Calculated properties

| Crystal | System | Functional | Remark | Result |
|---|---|---|---|---|
| decomposition of adsorbed SiF3CH3 to adsorbed CH3 and adsorbed SiF3 on the Pt(111) surface | - | harmonic transition-state theory on rev-vdW-DF2 | this method missed its lab check on barriers | log₁₀ of the forward rate constant kf (s⁻¹) at 200 °C -1.2; log₁₀ of the forward rate constant kf (s⁻¹) at 300 °C 1.0; log₁₀ of the forward rate constant kf (s⁻¹) at 400 °C 2.5; log10 of the reverse rate constant in s⁻¹ at 300 °C, per site at unit coverages -5.7; log10 of the fraction of gas-phase collisions with the surface that lead to reaction at 300 °C -12.1 |
| reaction MoO2(acac)2* → MoO2(acac)* + acac* on Mo(321) precovered with 7.8 O per nm² | 1.67 nm² cell, acac: acetylacetonate | harmonic transition-state theory on r2SCAN+rVV10//rev-vdW-DF2 | the same calculation in rev-vdW-DF2 missed its lab check on clean surfaces' barriers; DFT didn't follow the whole path; may be too fast, as any rise to the separated fragments isn't counted | log₁₀ of the forward rate constant kf (s⁻¹) at 200 °C 1.1; log₁₀ of the forward rate constant kf (s⁻¹) at 300 °C 3.2; log₁₀ of the forward rate constant kf (s⁻¹) at 400 °C 4.6; log10 of the reactive sticking probability at 300 °C, assuming no blocking by the layer 0.0 |
| RuCl(CO)2* → Ru(CO)2* + Cl* on Al/Ru-terminated RuAl(110) | - | harmonic transition-state theory on r2SCAN+rVV10//rev-vdW-DF2 | the same calculation in rev-vdW-DF2 missed its lab check on barriers; the slab's lower magnetic state isn't used | log₁₀ of the forward rate constant kf (s⁻¹) at 200 °C 7.6; log₁₀ of the forward rate constant kf (s⁻¹) at 300 °C 8.5; log₁₀ of the forward rate constant kf (s⁻¹) at 400 °C 9.0; log10 of the reverse rate constant in s⁻¹ at 300 °C, per site at unit coverages 8.7 |
| splitting of surface-bound CH3CH(CH2)NC(CH3)NCH(CH3)CH3 into surface-bound CH3CH(CH2)NC(CH2)NCH(CH3)CH3 and one hydrogen adatom on the nickel/silicon-terminated (010) face of NiSi (b the shortest axis, c the longest) | - | harmonic transition-state theory on rev-vdW-DF2 | this method missed its lab check on barriers | log₁₀ of the forward rate constant kf (s⁻¹) at 200 °C 6.7; log₁₀ of the forward rate constant kf (s⁻¹) at 300 °C 7.8; log₁₀ of the forward rate constant kf (s⁻¹) at 400 °C 8.5 |
| dissociation of Rh(cyclo[C(CHCH3)CHCHCHCH])(CHD)* into Rh(CHD)* and cyclo[C(CHCH3)CHCHCHCH]* on the Rh(111) surface | chd: 1,3-cyclohexadiene | harmonic transition-state theory on r2SCAN+rVV10//rev-vdW-DF2 | the same calculation in rev-vdW-DF2 missed its lab check on barriers; an adsorbate's ring lies on the surface, and has nearly left its metal; the slab's lower magnetic state isn't used | log₁₀ of the forward rate constant kf (s⁻¹) at 200 °C 6.9; log₁₀ of the forward rate constant kf (s⁻¹) at 300 °C 8.1; log₁₀ of the forward rate constant kf (s⁻¹) at 400 °C 8.9 |
| I transfer to the surface (AlI3* → AlI2* + I*) on the Al-terminated Al3Ti(110) slab with a preadsorbed Cl layer of 10.0 atoms nm⁻² | surface cell area 1.4 nm² | harmonic transition-state theory on r2SCAN+rVV10//rev-vdW-DF2 | the same calculation in rev-vdW-DF2 missed its lab check on clean surfaces' barriers; the surface itself rearranges; the layer has a lower arrangement that the search missed; may include the slab's own magnetism; may include a further rebuilding of the surface; may be too fast, as any rise to the separated fragments isn't counted | log₁₀ of the forward rate constant kf (s⁻¹) at 200 °C -2.6; log₁₀ of the forward rate constant kf (s⁻¹) at 300 °C 0.1; log₁₀ of the forward rate constant kf (s⁻¹) at 400 °C 1.9 |
| the reaction Ta(NH3)Cp(CO)3* → Ta(NH3)Cp(CO)2* + CO* on N-terminated ε-TaN(10-11) | - | harmonic transition-state theory on optB88-vdW//rev-vdW-DF2 | the same calculation in rev-vdW-DF2 missed its lab check on barriers; the barrier may be too low, as DFT didn't follow the whole path | log₁₀ of the forward rate constant kf (s⁻¹) at 200 °C 8.3; log₁₀ of the forward rate constant kf (s⁻¹) at 300 °C 9.0; log₁₀ of the forward rate constant kf (s⁻¹) at 400 °C 9.5 |
| reaction AlCpCl* → AlCl* + (Cp)* on Al/Co-terminated CoAl(110) | - | harmonic transition-state theory on r2SCAN+rVV10//rev-vdW-DF2 | the same calculation in rev-vdW-DF2 missed its lab check on barriers; an adsorbate's ring lies on the surface, and has nearly left its metal; the slab's lower magnetic state isn't used | log₁₀ of the forward rate constant kf (s⁻¹) at 200 °C 7.1; log₁₀ of the forward rate constant kf (s⁻¹) at 300 °C 8.2; log₁₀ of the forward rate constant kf (s⁻¹) at 400 °C 9.0 |
| the reaction Ir(cyclo[CCH2CH2CHCHCH2CH2CH])(EtCp)* → Ir(EtCp)* + cyclo[CCH2CH2CHCHCH2CH2CH]* on Ir(211) | - | harmonic transition-state theory on RPBE//rev-vdW-DF2 | an adsorbate's ring lies on the surface, and has nearly left its metal; the saddle has no imaginary mode on a rigid slab | log₁₀ of the forward rate constant kf (s⁻¹) at 200 °C 10.6; log₁₀ of the forward rate constant kf (s⁻¹) at 300 °C 11.0; log₁₀ of the forward rate constant kf (s⁻¹) at 400 °C 11.3; log10 of the reverse rate constant in s⁻¹ at 300 °C, per site at unit coverages 3.5 |
| loss of one H atom from adsorbed CH2CHNH2 to the surface, forming CHCHNH2* and H*, on Al-terminated Ni2Al3(10-11) | - | harmonic transition-state theory on optB88-vdW//rev-vdW-DF2 | the same calculation in rev-vdW-DF2 missed its lab check on barriers; a much lower path may exist | log₁₀ of the forward rate constant kf (s⁻¹) at 200 °C -1.6; log₁₀ of the forward rate constant kf (s⁻¹) at 300 °C 1.1; log₁₀ of the forward rate constant kf (s⁻¹) at 400 °C 3.0; log10 of the reverse rate constant in s⁻¹ at 300 °C, per site at unit coverages 1.1; log10 of the fraction of gas-phase collisions with the surface that lead to reaction at 300 °C 0.0 |
| Ni–ring bond cleavage in Ni(cyclo[CCHCHCHCH])(NO)* on Ni(111) to give adsorbed Ni(NO) and adsorbed cyclo[CCHCHCHCH] | - | harmonic transition-state theory on r2SCAN+rVV10//rev-vdW-DF2 | the same calculation in rev-vdW-DF2 missed its lab check on barriers; a ligand is bound by another atom than usual; an adsorbate's ring lies on the surface, and has nearly left its metal; close to its periodic image, so may depend on the cell's size | log₁₀ of the forward rate constant kf (s⁻¹) at 200 °C 0.6; log₁₀ of the forward rate constant kf (s⁻¹) at 300 °C 2.7; log₁₀ of the forward rate constant kf (s⁻¹) at 400 °C 4.2 |
| reaction HI* → H* + I* on Ru(0001) precovered with 1.3 dmbd per nm² | 1.59 nm² cell, dmbd: 2,3-dimethylbutadiene | harmonic transition-state theory on RPBE//rev-vdW-DF2 | - | log₁₀ of the forward rate constant kf (s⁻¹) at 200 °C 10.7; log₁₀ of the forward rate constant kf (s⁻¹) at 300 °C 11.1; log₁₀ of the forward rate constant kf (s⁻¹) at 400 °C 11.4; log10 of the reverse rate constant in s⁻¹ at 300 °C, per site at unit coverages -8.0 |
| the reaction Ti(N(CH3)2)4* → Ti(N(CH3)2)3* + N(CH3)2* on Si/Ti-terminated Ti5Si3(0001) | - | harmonic transition-state theory on RPBE//rev-vdW-DF2 | the program warned about an electronic state | log₁₀ of the forward rate constant kf (s⁻¹) at 200 °C 2.7; log₁₀ of the forward rate constant kf (s⁻¹) at 300 °C 4.2; log₁₀ of the forward rate constant kf (s⁻¹) at 400 °C 5.3; log10 of the reverse rate constant in s⁻¹ at 300 °C, per site at unit coverages -4.4; log10 of the fraction of gas-phase collisions with the surface that lead to reaction at 300 °C -15.3 |
| elementary step SiH3N(CH3)2(ads) → SiH2N(CH3)2(ads) + H(ads) on CsCl-structured RuSi(110) terminated by both Ru and Si, at a trimethylenemethane precoverage of 2.1 nm⁻² | 0.97 nm² cell, tmm: trimethylenemethane | harmonic transition-state theory on r2SCAN+rVV10//rev-vdW-DF2 | the same calculation in rev-vdW-DF2 missed its lab check on clean surfaces' barriers; an adsorbed state may be short-lived; it may split as it lands; may be too fast, as any rise to the separated fragments isn't counted | log₁₀ of the forward rate constant kf (s⁻¹) at 200 °C 9.3; log₁₀ of the forward rate constant kf (s⁻¹) at 300 °C 10.0; log₁₀ of the forward rate constant kf (s⁻¹) at 400 °C 10.6 |
| dissociation step *SiF3CH3 → *CH3 + *SiF3 on the (110) facet of CoSi2 terminated by both Co and Si | - | harmonic transition-state theory on optB88-vdW//rev-vdW-DF2 | the same calculation in rev-vdW-DF2 missed its lab check on barriers; DFT didn't follow the whole path | log₁₀ of the forward rate constant kf (s⁻¹) at 200 °C 0.2; log₁₀ of the forward rate constant kf (s⁻¹) at 300 °C 2.2; log₁₀ of the forward rate constant kf (s⁻¹) at 400 °C 3.5; log10 of the reverse rate constant in s⁻¹ at 300 °C, per site at unit coverages 0.8; log10 of the fraction of gas-phase collisions with the surface that lead to reaction at 300 °C -10.2 |
| the reaction MoH2Cp2* → MoH2(Cp)* + (Cp)* on Si-terminated tetragonal MoSi2(112) precovered with 3.0 (Cp) per nm² | 1.65 nm² cell | harmonic transition-state theory on rev-vdW-DF2 | this method missed its lab check on clean surfaces' barriers; the saddle has no imaginary mode on a rigid slab; the search may have missed a lower arrangement of the layer; a lower path may have been missed; DFT didn't follow the whole path; may be too fast, as any rise to the separated fragments isn't counted | log₁₀ of the forward rate constant kf (s⁻¹) at 200 °C -5.2; log₁₀ of the forward rate constant kf (s⁻¹) at 300 °C -1.8; log₁₀ of the forward rate constant kf (s⁻¹) at 400 °C 0.5; log10 of the reactive sticking probability at 300 °C, assuming no blocking by the layer -12.6 |
| acac* + H2O* → Hacac* + OH* on Cu(111) | Hacac: acetylacetone (enol), acac: acetylacetonate | harmonic transition-state theory on optB88-vdW//rev-vdW-DF2 | the same calculation in rev-vdW-DF2 missed its lab check on barriers; a lower minimum lies just before the saddle | log10(kf/s⁻¹) at 200 °C, per site at unit coverages 11.4; log10(kf/s⁻¹) at 300 °C, per site at unit coverages 11.3; log10(kf/s⁻¹) at 400 °C, per site at unit coverages 11.2 |
| reaction acac* → CH3C(CH)O* + CH3CO* on Al/Cu-terminated η2-CuAl(001) (axes b < c < a) | acac: acetylacetonate | harmonic transition-state theory on RPBE//rev-vdW-DF2 | - | log₁₀ of the forward rate constant kf (s⁻¹) at 200 °C 4.4; log₁₀ of the forward rate constant kf (s⁻¹) at 300 °C 5.7; log₁₀ of the forward rate constant kf (s⁻¹) at 400 °C 6.5; log10 of the reverse rate constant in s⁻¹ at 300 °C, per site at unit coverages 5.4 |
| reaction Rh(CH2CHCH2)(CO)2* → Rh(CO)2* + CH2CHCH2* on Si-terminated MnP-type RhSi(011) (axes b < a < c) precovered with 3.8 N(CH3)2 per nm² | surface cell area 1.58 nm² | harmonic transition-state theory on rev-vdW-DF2 | this method missed its lab check on clean surfaces' barriers; the saddle is mainly another motion than the bond's breaking; may be too fast, as any rise to the separated fragments isn't counted | log₁₀ of the forward rate constant kf (s⁻¹) at 200 °C 6.8; log₁₀ of the forward rate constant kf (s⁻¹) at 300 °C 8.1; log₁₀ of the forward rate constant kf (s⁻¹) at 400 °C 9.0; log10 of the reactive sticking probability at 300 °C, assuming no blocking by the layer 0.0 |
| the reaction HfHCp(NH)Cl* → HfHCp(NH)* + Cl* on Hf/N-terminated HfN(100) | - | harmonic transition-state theory on r2SCAN+rVV10//rev-vdW-DF2 | the same calculation in rev-vdW-DF2 missed its lab check on barriers | log₁₀ of the forward rate constant kf (s⁻¹) at 200 °C 9.8; log₁₀ of the forward rate constant kf (s⁻¹) at 300 °C 10.3; log₁₀ of the forward rate constant kf (s⁻¹) at 400 °C 10.6; log10 of the reverse rate constant in s⁻¹ at 300 °C, per site at unit coverages 9.1 |
| the reaction Ni(CH2CHCH2)(Cp)* → Ni(CH2CHCH2)* + (Cp)* on Ni-terminated δ-Ni2Si(100) (axes b < a < c) precovered with 4.8 I per nm² | 1.05 nm² cell | harmonic transition-state theory on r2SCAN+rVV10//rev-vdW-DF2 | the same calculation in rev-vdW-DF2 missed its lab check on clean surfaces' barriers; the layer rearranges into a higher form than its reference, and a lower one may exist; may be too fast, as any rise to the separated fragments isn't counted | log₁₀ of the forward rate constant kf (s⁻¹) at 200 °C 1.3; log₁₀ of the forward rate constant kf (s⁻¹) at 300 °C 3.1; log₁₀ of the forward rate constant kf (s⁻¹) at 400 °C 4.3; log10 of the reactive sticking probability at 300 °C, assuming no blocking by the layer -6.4 |
| the reaction C2H2* → CHC* + H* on Sc/Si-terminated ScSi(010) (axes c < a < b) | - | harmonic transition-state theory on RPBE//rev-vdW-DF2 | - | log₁₀ of the forward rate constant kf (s⁻¹) at 200 °C 5.4; log₁₀ of the forward rate constant kf (s⁻¹) at 300 °C 6.9; log₁₀ of the forward rate constant kf (s⁻¹) at 400 °C 8.0; log10 of the reverse rate constant in s⁻¹ at 300 °C, per site at unit coverages 5.5; log10 of the fraction of gas-phase collisions with the surface that lead to reaction at 300 °C 0.0 |
| splitting of surface-bound SiCl2CH3 into surface-bound SiClCH3 and one chlorine adatom on the silicon/titanium-terminated (131) face of C54 TiSi2 (a-axis shortest, c-axis longest) | - | harmonic transition-state theory on rev-vdW-DF2 | this method missed its lab check on barriers | log₁₀ of the forward rate constant kf (s⁻¹) at 200 °C 12.4; log₁₀ of the forward rate constant kf (s⁻¹) at 300 °C 12.5; log₁₀ of the forward rate constant kf (s⁻¹) at 400 °C 12.6; log10 of the reverse rate constant in s⁻¹ at 300 °C, per site at unit coverages 8.2 |
| HCHO* → CH2* + O* on Al/Cu-terminated θ-CuAl2(101) | - | harmonic transition-state theory on r2SCAN+rVV10//rev-vdW-DF2 | the same calculation in rev-vdW-DF2 missed its lab check on barriers | log₁₀ of the forward rate constant kf (s⁻¹) at 200 °C 6.8; log₁₀ of the forward rate constant kf (s⁻¹) at 300 °C 7.9; log₁₀ of the forward rate constant kf (s⁻¹) at 400 °C 8.7; log10 of the reverse rate constant in s⁻¹ at 300 °C, per site at unit coverages -5.6; log10 of the fraction of gas-phase collisions with the surface that lead to reaction at 300 °C 0.0 |
| reaction BH3* + Br* → BH2* + HBr* on the W(110) surface | - | harmonic transition-state theory on r2SCAN+rVV10//rev-vdW-DF2 | the same calculation in rev-vdW-DF2 missed its lab check on barriers; a lower path, on which other bonds change too, may exist | log10(kf/s⁻¹) at 200 °C, per site at unit coverages -16.9; log10(kf/s⁻¹) at 300 °C, per site at unit coverages -11.5; log10(kf/s⁻¹) at 400 °C, per site at unit coverages -7.6; log10 of the reverse rate constant in s⁻¹ at 300 °C, per site at unit coverages 7.2 |
| splitting of surface-bound W(CH3)6 into adsorbed W(CH2)(CH3)5 and one hydrogen adatom on the silicon-terminated (112) face of tetragonal WSi2 precovered with 6.4 chlorine atoms per square nanometer | surface cell area 1.24 nm² | harmonic transition-state theory on r2SCAN+rVV10//rev-vdW-DF2 | the same calculation in rev-vdW-DF2 missed its lab check on clean surfaces' barriers; the surface itself rearranges; an adsorbed state may be short-lived; only a state on top of the layer, and a chemisorbed one may have been missed; the layer has a lower arrangement that the search missed; the layer rearranges into a higher form than its reference, and a lower one may exist; may include a further rebuilding of the surface; only an estimate, as no saddle converged; may be too fast, as any rise to the separated fragments isn't counted | log₁₀ of the forward rate constant kf (s⁻¹) at 200 °C 0.7; log₁₀ of the forward rate constant kf (s⁻¹) at 300 °C 2.5; log₁₀ of the forward rate constant kf (s⁻¹) at 400 °C 3.8 |
| surface reaction Al(C2H5)2Cl_ads → Al(C2H5)Cl_ads + C2H5_ads on NiAl(100), Al termination | - | harmonic transition-state theory on rev-vdW-DF2 | this method missed its lab check on barriers | log₁₀ of the forward rate constant kf (s⁻¹) at 200 °C 11.0; log₁₀ of the forward rate constant kf (s⁻¹) at 300 °C 11.3; log₁₀ of the forward rate constant kf (s⁻¹) at 400 °C 11.5; log10 of the reverse rate constant in s⁻¹ at 300 °C, per site at unit coverages 6.0; log10 of the fraction of gas-phase collisions with the surface that lead to reaction at 300 °C 0.0 |
| the reaction ZrI4* + AlI3* → AlI4* + ZrI3* on Al-terminated D023-ZrAl3(110) | - | harmonic transition-state theory on optB88-vdW//rev-vdW-DF2 | the same calculation in rev-vdW-DF2 missed its lab check on barriers; the path's real top is probably higher; only an estimate, as no saddle converged; further bonds break past the saddle | log10(kf/s⁻¹) at 200 °C, per site at unit coverages 0.0; log10(kf/s⁻¹) at 300 °C, per site at unit coverages 2.4; log10(kf/s⁻¹) at 400 °C, per site at unit coverages 4.2; log10 of the reverse rate constant in s⁻¹ at 300 °C, per site at unit coverages 13.1 |
| reaction ScCp3* → ScCp2* + (Cp)* on Al/Sc-terminated Al3Sc(111) precovered with 6.9 CH3 per nm² | surface cell area 2.03 nm² | harmonic transition-state theory on optB88-vdW//rev-vdW-DF2 | the same calculation in rev-vdW-DF2 missed its lab check on clean surfaces' barriers; the surface itself rearranges; the layer rearranges into a higher form than its reference, and a lower one may exist; only an estimate, as no saddle converged; may be too fast, as any rise to the separated fragments isn't counted | log₁₀ of the forward rate constant kf (s⁻¹) at 200 °C 4.2; log₁₀ of the forward rate constant kf (s⁻¹) at 300 °C 5.4; log₁₀ of the forward rate constant kf (s⁻¹) at 400 °C 6.3 |